DFT results

Calculations on Ca2Pd (I4/mcm) with r²SCAN yield an electrons outside the atoms per formula unit of 0.14. Calculations on Y7AlS5 (Cmcm) with r²SCAN yield an electrons outside the atoms per formula unit of 0.16. Calculations on Y5Al2As (I4/mcm) with r²SCAN yield an electrons outside the atoms per formula unit of 0.09. With r²SCAN, we obtain for Sr5Pt2Au (I4/mcm) an electrons outside the atoms per formula unit of 0.05. Calculations on Ba12Au5In (Immm) with r²SCAN yield an electrons outside the atoms per formula unit of 0.44. With r²SCAN, we obtain for Mg14NbSb (Amm2) an electrons outside the atoms per formula unit of 0.65. With r²SCAN, we obtain for Y5Ni2Ge (I4/mcm) an electrons outside the atoms per formula unit of 0.13. With r²SCAN, we obtain for Y5Cu2Al (I4/mcm) an electrons outside the atoms per formula unit of 0.12. Calculations on Zr6FeCu (I4/mmm) with r²SCAN yield an electrons outside the atoms per formula unit of 0.18. With r²SCAN, we obtain for Y4Mg5Zr (P4/mmm) an electrons outside the atoms per formula unit of 0.18. Calculations on Ti3Cu2Au (P4mm) with r²SCAN yield an electrons outside the atoms per formula unit of 0.22. With r²SCAN, we obtain for MgZrSb (P4/nmm) an electrons outside the atoms per formula unit of 0.07. With r²SCAN, we obtain for Ti8Ta (I4/mmm) an electrons outside the atoms per formula unit of 0.45. With r²SCAN, we obtain for Mg4In3 (I4/mmm) an electrons outside the atoms per formula unit of 0.10. With r²SCAN, we obtain for Ti6CoNi (I4/mmm) an electrons outside the atoms per formula unit of 0.43. With r²SCAN, we obtain for Zr5Pd (P4/mmm) an electrons outside the atoms per formula unit of 0.17. Calculations on Y3Al (Pm-3m) with r²SCAN yield an electrons outside the atoms per formula unit of 0.08. With r²SCAN, we obtain for HfZr5 (Cmmm) an electrons outside the atoms per formula unit of 0.02. With r²SCAN, we obtain for Zr8CO3 (C2/m) an electrons outside the atoms per formula unit of 0.23. Calculations on Sc8Te3 (C2/m) with r²SCAN yield an electrons outside the atoms per formula unit of 0.12. With r²SCAN, we obtain for ScTiRh (P4/nmm) an electrons outside the atoms per formula unit of 0.15. With r²SCAN, we obtain for Ti5Fe3 (P4/mmm) an electrons outside the atoms per formula unit of 0.19. Calculations on Ti2Ru (I4/mmm) with r²SCAN yield an electrons outside the atoms per formula unit of 0.07. With r²SCAN, we obtain for Hf8Zr3 (R-3m) an electrons outside the atoms per formula unit of 0.02. Calculations on ScMgZr2 (P4/mmm) with r²SCAN yield an electrons outside the atoms per formula unit of 0.04. Calculations on Zr2AgAu (P4mm) with r²SCAN yield an electrons outside the atoms per formula unit of 0.17. Calculations on Ti8MnPd3 (P4/mmm) with r²SCAN yield an electrons outside the atoms per formula unit of 0.42. With r²SCAN, we obtain for Zr6RuZn (I4/mmm) an electrons outside the atoms per formula unit of 0.24. Calculations on Ca5Ge2Sb (I4/mcm) with r²SCAN yield an electrons outside the atoms per formula unit of 0.35. With r²SCAN, we obtain for Y5GeSi2 (I4/mcm) an electrons outside the atoms per formula unit of 0.14. Calculations on Y3Zn2 (P4/mmm) with r²SCAN yield an electrons outside the atoms per formula unit of 0.13. Calculations on Ba2Ni2Ge (R-3m) with r2SCAN+rVV10 yield an electrons outside the atoms per formula unit of 0.13.